Simulation summary

Calculations on an O atom (bonded to 2 Ga and 1 Zn; 3.55 Å from the defect) at an O vacancy holding two H (charge +2; as one H on metal and a hydroxyl; the missing O was bonded to 3 Ga; nearest metals Ga at 1.9 Å, Ga at 2.0 Å, Ga at 2.1 Å, Zn at 3.0 Å and Ga at 3.1 Å) in amorphous ternary oxide containing gallium and zinc in a mole ratio of 5 to 1 with HSE06 on r2SCAN geometries (remark: such values missed their lab check; a learned potential made the glass; the sign means little, as η is near 1) yield a ¹⁷O C_Q of 4.71 MHz.

Calculations on a shorted FeCAP made of (001)-oriented Pca21 Hf$_{0.5}$Zr$_{0.5}$O$_{2}$ and (100)-oriented, oxygen-terminated IrO$_{2}$ electrodes (8 cation planes thick, ordered alloy, rutile IrO2 strained to fit the film, abrupt single-domain model, polarization counted from cubic fluorite, with 1 O removed for each outermost cation at its top interface, polarized toward the top interface) with HSE06 band edges on the r2SCAN+rVV10 line-up (remark: this method missed its lab check; some inner layers became tetragonal or distorted; an electrode reconstructed) yield a Φ$_{n}$ (P pointing away from the interface) of 4.04 eV, an electron barrier Φ$_{e}$ at the interface with positive bound polarization charge of 2.09 eV, a p-type SBH (polarization away from the interface) of 1.73 eV and an E$_{F}$ − E$_{V}$ at the interface that the polarisation points towards of 3.67 eV.

With HSE06 on r2SCAN geometries, we obtain for a Ga atom (bonded to 4 O; 3.15 Å from the defect) at interstitial H (charge -1; as H on metal; nearest metals Ga at 1.8 Å, In at 2.0 Å, In at 2.7 Å, Ga at 3.2 Å and In at 3.4 Å) in amorphous ternary oxide containing indium and gallium in a mole ratio of 1 to 2 (remark: such values missed their lab check; a learned potential made the glass; usually not the lowest form at this charge) a C_Q(⁷¹Ga) of 25.6 MHz.

Calculations on antipolar orthorhombic (Pbca) ZrO2 with Lu on 6.25% of the cation sites and compensating vacancies on 1.56% of the O sites (clamped to the polar phase's (111) plane at 0% biaxial strain, in its own lowest orientation, one quasi-random Zr30Lu2O63 cell) with DFT-PBEsol (remark: not checked against measurements) yield a minimum pseudocubic lattice parameter of 5.038 Å, a middle pseudocubic lattice parameter of 5.100 Å and a longest pseudocubic lattice constant of 5.253 Å.